First-principles data

compound & case & functional & remark & ΔE_ads for the molecularly adsorbed state (negative = stable) [eV] \\
\hline
Si(100)-(2×1), with one H on each dimer atom & aniline adsorbed, 1.18 nm² cell & r²SCAN+rVV10 & not checked against measurements & -0.38 \\
amorphous Al2O3 surface bearing 7.2 OH groups per nm² & GaCl3 adsorbed on a full inhibitor layer of (dimethylamino)trimethylsilane (bound by SiMe3(NMe2) + H* → SiC3H9* + C2H7N; 2.7 per nm²), simulation cell cross-section 1.11 nm² & ωB97M-V//r²SCAN+rVV10 & not checked against measurements; one patch of a glass that a learned potential made; the slab has a lower form & -1.45 \\
bare Ru(0001) & tricarbonyl(trimethylenemethane)ruthenium adsorbed on a full inhibitor layer of 3-hexyne (bound by hexyne → C6H9* + ½ H2; 3.2 per nm²), 1.57 nm² cell & optB88-vdW//r²SCAN+rVV10 & not checked against measurements & -0.52 \\
amorphous Si3N4 with 4.3 NH2 and 4.3 NH per nm² & dimethylbis(methylcyclopentadienyl)hafnium adsorbed on a full inhibitor layer of acetic acid (bound by AcOH + NH2* → C2H3O2* + NH3; 4.3 per nm²), less one molecule per cell,, 1.16 nm² cell & r²SCAN+rVV10 & not checked against measurements; crowded by its periodic images; one patch of a glass that a learned potential made; the slab has a lower form & -0.98 \\
bare Co(0001) & tetrakis(dimethylamido)titanium adsorbed, 0.84 nm² cell & r²SCAN+rVV10 & crowded by its periodic images & -2.25 \\
hydroxylated m-ZrO2(-111) surface (4.5 bridging OH/nm²) & H2O adsorbed on a full inhibitor layer of 3-hexyne (bound by hexyne + H* → C6H11*; 3.0 per nm²), simulation cell cross-section 1.33 nm² & ωB97M-V//r²SCAN+rVV10 & r2SCAN+rVV10 missed its lab check on layers' densities and losses & -1.23 \\
bare (110) face of tungsten & H2O adsorbed on a full inhibitor layer of acetylacetone (enol) (bound by Hacac → C5H7O2* + ½ H2; 2.7 per nm²), simulation cell cross-section 1.48 nm² & r²SCAN+rVV10 & this method missed its lab check on layers' densities and losses & -0.41 \\
bare Cu(111) & tetrakis(dimethylamido)hafnium adsorbed on a full inhibitor layer of pivalic acid (bound by tBuCOOH → C5H9O2* + ½ H2; 3.4 per nm²), 1.48 nm² cell & rev-vdW-DF2//r²SCAN+rVV10 & not checked against measurements & -0.52 \\
bare (110) face of molybdenum & MoO2Cl2 adsorbed, simulation cell cross-section 1.12 nm² & rev-vdW-DF2//r²SCAN+rVV10 & this method missed its lab check on desorption; a structure isn't fully relaxed; the adsorbed molecule has a nearly broken bond & -4.54 \\
amorphous SiO2 with 4.1 OH per nm² & Mo(CO)6 adsorbed on a full inhibitor layer of butyltrihydroxysilane (bound by Si(nBu)(OH)3 + H* → SiC4H11O2* + H2O; 2.8 per nm²), less one molecule per cell,, 1.45 nm² cell & rev-vdW-DF2//r²SCAN+rVV10 & not checked against measurements; one patch of a glass that a learned potential made; the slab has a lower form & -0.66 \\
OH-terminated wz-CoO(0001), 5.7 bridge-bonded OH per nm², a model for cobalt's native oxide & bis(ethylcyclopentadienyl)ruthenium adsorbed on a full inhibitor layer of aniline (bound by aniline + OH* → C6H6N* + H2O; 3.6 per nm²), simulation cell cross-section 1.40 nm² & rev-vdW-DF2//r²SCAN+rVV10 & not checked against measurements; this method nearly closes the oxide's gap & -0.61 \\
amorphous TiO2 surface bearing 4.1 OH groups per nm² & bis(ethylcyclopentadienyl)ruthenium adsorbed on a full inhibitor layer of ethanol (bound by EtOH + OH* → C2H5O* + H2O; 4.1 per nm²), less one molecule per cell,, simulation cell cross-section 1.46 nm² & optB88-vdW//r²SCAN+rVV10 & not checked against measurements; one patch of a glass that a learned potential made & -1.01 \\
bare TiN(100) slab & (benzene)(1,3-cyclohexadiene)ruthenium adsorbed on a full inhibitor layer of butanethiol (bound by BuSH → C4H9S* + ½ H2; 5.6 per nm²), simulation cell cross-section 1.78 nm² & optB88-vdW//r²SCAN+rVV10 & not checked against measurements; its electronic state is in doubt; the reference layer relaxed to a lower form & -0.61 \\
amorphous HfO2 surface bearing 6.7 OH groups per nm² & methoxo(methyl)bis(methylcyclopentadienyl)hafnium adsorbed on a full inhibitor layer of aniline (bound by aniline + OH* → C6H6N* + H2O; 4.2 per nm²), simulation cell cross-section 1.19 nm² & rev-vdW-DF2//r²SCAN+rVV10 & not checked against measurements; one patch of a glass that a learned potential made & -0.69 \\
amorphous Ta2O5 surface bearing 4.7 OH groups per nm² & tetrakis(dimethylamido)molybdenum adsorbed, simulation cell cross-section 1.27 nm² & HSE06-D3(BJ)//r²SCAN+rVV10 & not checked against measurements; one patch of a glass that a learned potential made; the slab has a lower form & -1.53 \\
clean C54-TiSi2(001) surface & tricarbonyl(trimethylenemethane)ruthenium adsorbed on a full inhibitor layer of butanethiol (bound by BuSH → C4H9S* + H*; 5.1 per nm²), less one molecule per cell,, simulation cell cross-section 1.57 nm² & rev-vdW-DF2//r²SCAN+rVV10 & not checked against measurements; includes a rearrangement of the surface; the slab has a lower form & -0.36 \\